Computed values

1. NbAl3 (I4/mmm), (101) surface, outer planes as cut: Al/Al/Al/Nb at depths of 0.0/0.9/1.8/2.6 Å, axes: 3.8 × 3.8 × 8.6 Å: rev-vdW-DF2 (remark: not checked against measurements) workfunction 4.75 eV
2. α-quartz SiO2 (P3221), Ge on Si's site next to a vacancy of O, charge -1, spin 1/2, about C1 symmetry, nucleus: O with 2 Si at 1.60 to 1.65 Å, 3.67 Å from the atom with the most spin: hybrid DFT (HSE06) (remark: a lower, rearranged state exists) principal component of A(¹⁷O) with the smallest absolute value -31.9 MHz, principal component of A(¹⁷O) with the second-largest magnitude -32.5 MHz, principal component of A(¹⁷O) with the largest absolute value -43.5 MHz, core-polarization contribution to the ¹⁷O isotropic hyperfine coupling constant 2.10 MHz
3. Ta(110) with 0.8 Cl/nm² on the terrace, etch step *TaCl4 + *Cl → TaCl5(g) (the Ta is an adatom, and takes Cl from the terrace), 1.23 nm² slab cell: r2SCAN+rVV10 (remark: not checked against measurements; its electronic state is in doubt; the initial surface has a lower form) ΔE_rxn with the product adsorbed in its lowest-energy form found 0.65 eV
4. Co(C2H5)Cl adsorbed on Al/Co-terminated CoAl(110): rev-vdW-DF2 (remark: the program warned about an electronic state) shortest Co_ads–Co_surf distance 2.18 angstrom, shortest Co–Al bond length between adsorbate and surface 2.64 angstrom, shortest Cl–Co bond length between adsorbate and surface 2.31 angstrom, d(Co–C) in the adsorbate 1.93 angstrom, longest carbon-hydrogen bond length in the adsorbate 1.11 angstrom, intramolecular C–C bond length of the adsorbed species 1.52 angstrom
5. Al,F-codoped polar orthorhombic Hf₀.₅Zr₀.₅O₂ (Pca2₁) with Al on 3.12% of cation sites and F on 1.56% of anion sites, unstressed, one Zr₁₆Hf₁₅AlO₆₃F SQS, +P to −P along the lowest unconstrained path located, 32 f.u. switched: DFT (LDA) (remark: not checked against measurements) polarization switching barrier 42.0 meV per formula unit
6. reaction Co(CH3C(O)CHC(CH2)O)(acac)2* → Co(acac)2* + CH3C(O)CHC(CH2)O* on Si-terminated CoSi2(111), acac: acetylacetonate: r2SCAN+rVV10//rev-vdW-DF2 (remark: this method puts whole depositions too far uphill) ΔE of reaction with adsorbates at infinite separation -0.82 eV
7. amorphous HfO2 with 6.7 OH per nm², reaction O-H* + Hf(NEtMe)4 → O-Hf(NEtMe)3* + HNEtMe (Hf(NEtMe)4 = tetrakis(ethylmethylamido)hafnium) at a full inhibitor layer of (dimethylamino)trimethylsilane (bound by SiMe3(NMe2) + H* → SiC3H9* + C2H7N; 2.5 per nm²), less one molecule per cell,, 1.19 nm² cell: r2SCAN+rVV10 (remark: not checked against measurements; crowded by its periodic images; one patch of a glass that a learned potential made; the top may be a constrained point on the way into the layer) reaction barrier from the adsorbed state 0.53 eV
8. hydroxylated α-Al2O3(0001), with 15.3 bridging OH per nm², etch step *Al + *OH + HF(g) + NH3(g) → *Al-F + H2O(g) + NH3(g) (HF turning OH into H2O, with NH3 as the proton's relay), 1.37 nm² cell: RPBE//r2SCAN+rVV10 (remark: not checked against measurements; a better way to the gas may need less; a lower path may exist; a surface atom is also pulled from its site) maximum energy climb along the path through desorption, from any state to a later one 1.88 eV
9. Mo (Im-3m), step along [1-10] on the (110) surface, unreconstructed, one layer high, from the vicinal (5 5 -2) surface with terraces 7.8 Å wide, for the Mo atom with 7 neighbours within 3.25 Å: DFT (PBEsol) outward displacement from the bulk position normal to the vicinal surface -0.21 angstrom, mean bond strain with respect to the bulk crystal -4.0 %, εd − EF (occupied states only) -2.07 eV
10. SiH2CH3 adsorbed on Ni(111): r2SCAN+rVV10//rev-vdW-DF2 (remark: the same calculation in rev-vdW-DF2 missed its lab check) formation energy relative to CH₄(g), SiH₄(g) and H₂(g) -1.77 eV
11. HfSiO4 (I41/amd), Sb on Hf's site, in its lowest form at each charge: DFT (r2SCAN) (remark: not checked against measurements) (+1/-1) defect level above the top of the valence band 2.48 eV, pressure coefficient of ε(+1/-1) − EV 48 meV/GPa, pressure coefficient of EC − ε(+1/-1) -23 meV/GPa
12. gas-phase dissociative electron attachment e⁻ + ZrCl2(OMe) → ZrCl(OMe)⁻ + Cl: ωB97M-V//ωB97X-D3(BJ) (remark: not checked against measurements) thermodynamic threshold (T = 0 K) 4.29 eV
13. F in place of one Ir atom 0.3 Å below the Al/Ir-terminated IrAl(110) surface, F relaxes off the site: RPBE on rescaled rev-vdW-DF2 geometries (remark: the same calculation in rev-vdW-DF2 missed its lab check on pure metals) substitution energy of F for Ir (F referenced to gas-phase HF minus ½ H₂, Ir to solid Ir) 0.27 eV, segregation energy relative to the equivalent site 4.4 Å below the surface (negative if this site is favored) -2.82 eV
14. cubic Au (Fm3̄m), Sᵢ: DFT (r2SCAN) Ω_rel (supercell size: 216 sites) 31.9 Å3, nearest defect atom–Au distance 2.30 angstrom, net atomic charge of the S defect atom from Bader analysis -0.25 e
15. surface reaction CH₂C(O)CHCHCHCH(ads) + O(ads) → CHCHCHCHC(CH)O(ads) + OH(ads) on Ir(211): r2SCAN+rVV10//rev-vdW-DF2 (remark: not checked against measurements) ΔE of reaction with adsorbates at infinite separation -0.14 eV
16. low-density a-InGaZnO₄ (ρ = 4.75 g/cm³), Zn atom (bonded to 4 O; 3.58 Å from the defect) (the higher in coupling of 2 such) at interstitial H (charge -1; as H on metal; nearest metals Ga at 1.7 Å, In at 2.0 Å, In at 2.4 Å, In at 3.2 Å and Ga at 3.4 Å): LAK on r2SCAN geometries (remark: such values missed their lab check; a learned potential made the glass; usually not the lowest form at this charge) electric quadrupole interaction constant C_Q(⁶⁷Zn) 23.8 MHz